Calculated properties

| Crystal | Symmetry | System | Theory | Result | measured |
|---|---|---|---|---|---|
| Ba1 Ni1 P2 Ti1 | I-4m2 | Al at the Ni position, 1/5 substitution | r2SCAN | largest spin moment on one atom 0.160 μB | - |
| Ho1 In3 | Pm-3m | (111) facet, 5.3 Å thick film | r2SCAN | spin polarisation near the Fermi level -55.57 %; largest spin moment on one atom 3.579 μB | - |
| Pt1 V7 | I4/mmm | - | BEEF-vdW | density of states within about 0.4 eV of the Fermi level 0.956 states/eV per atom | - |
| L12 MnNi3 | Pm-3m | - | PBEsol | density of states within about 0.4 eV of the Fermi level 1.114 states/eV per atom; spin polarisation near the Fermi level 18.78 %; largest spin moment on one atom 3.050 μB | ordered moment = 3.15 μB (for Mn, atomically ordered alloy, approximate value) |